DFT results

[r2SCAN+D3(BJ)-ATM] (11-20)-oriented MgBiO3 surface (R-3, rhombohedral), 11.1 Å film: γ_surf = 1.02 J m-2
[DFT (PBEsol)] (11-20)-oriented ZrCuAl surface (P-6m2, hexagonal), 6.3 Å film: γ_surf = 1.99 J m-2
[MACE-MPA-0 (machine-learned potential)] (001)-oriented CaNi4Ge6 surface (I-42m, tetragonal), 4.4 Å film: γ_surf = 0.90 J m-2
[r2SCAN+rVV10+SOC] Sc3Au2Cu (P4/mmm), (110) surface, 9.4 Å film (remark: doubtful: it includes the strain energy of another functional's geometry): γ_surf = 1.48 J m-2
[SOGGA] (11-20)-oriented V4SnC2Se surface (P-6m2, hexagonal), 7.7 Å film (remark: doubtful: it includes the strain energy of another functional's geometry): γ_surf = 2.29 J m-2
[DFT (PBEsol)] (11-20)-oriented Mg2Cd3SSe4 surface (R3m, rhombohedral), 4.2 Å film: γ_surf = 0.35 J m-2
[hybrid DFT (HSE06)] NbNiGe (Pnma), (010) surface, 3.7 Å film (remark: doubtful: it includes the strain energy of another functional's geometry): γ_surf = 2.13 J m-2
[DFT (r2SCAN)] (110)-oriented Pb2CdSnTe4 surface (P4mm, tetragonal), 15.8 Å film: γ_surf = 0.18 J m-2
[DFT (r2SCAN)] CoNiCu4 (Cm), (010) surface, 3.7 Å film: γ_surf = 1.95 J m-2
[DFT (PBEsol)] Fe2PdAl2B2 (Cmmm), (100) surface, 5.8 Å film: γ_surf = 2.67 J m-2
[DFT (PBEsol)] (100)-oriented BaAu2GaAl surface (I-4m2, tetragonal), 8.9 Å film: γ_surf = 0.91 J m-2
[MACE-MPA-0 (machine-learned potential)] (11-20)-oriented BaIrNiCu surface (R3m, rhombohedral), 6.3 Å film: γ_surf = 1.10 J m-2
[EAM (force field)] ZrPd6Au2 (C2/m), (100) surface, 16.8 Å film: γ_surf = 1.54 J m-2
[DFT (r2SCAN)] Ta3V2C5 (C2/m), (100) surface, 4.4 Å film: γ_surf = 3.68 J m-2
[HISS] (10-10)-oriented Ba2Sr7 surface (P-3m1, trigonal), 11.6 Å film (remark: doubtful: it includes the strain energy of another functional's geometry): γ_surf = 0.38 J m-2
[DFT (r2SCAN)] (100)-oriented Rh3GeBi2 surface (Cmc21, orthorhombic), 11.6 Å film: γ_surf = 0.76 J m-2
[DFT (r2SCAN)] K2CdSnS4 (I-4), (100) surface, 18.1 Å film: γ_surf = 0.27 J m-2
[OFR2] (110)-oriented Ca2Ge3O8 surface (C2/m, monoclinic), 10.3 Å film (remark: doubtful: it includes the strain energy of another functional's geometry): γ_surf = 1.02 J m-2
[vdW-DF3-opt1] (110)-oriented La3NPSb surface (P21/m, monoclinic), 11.5 Å film (remark: doubtful: it includes the strain energy of another functional's geometry): γ_surf = 0.89 J m-2
[DFT (PBEsol)] (001)-oriented LiCrGe2O6 surface (C2/c, monoclinic), 10.2 Å film: γ_surf = 1.19 J m-2
[DFT (PBEsol)] (100)-oriented Ir2Rh surface (I4/mmm, tetragonal), 6.7 Å film: γ_surf = 3.18 J m-2
[LAK] K2AgAuS2 (C2/m), (100) surface, 12.1 Å film (remark: doubtful: it includes the strain energy of another functional's geometry): γ_surf = 0.34 J m-2
[HISS+SOC] (100)-oriented Sr2Ca2SbBiO surface (I4mm, tetragonal), 4.8 Å film (remark: doubtful: it includes the strain energy of another functional's geometry): γ_surf = 0.76 J m-2
[PET-OMAD-S (machine-learned potential)] (10-10)-oriented YScPd surface (P-62m, hexagonal), 6.1 Å film: γ_surf = 1.22 J m-2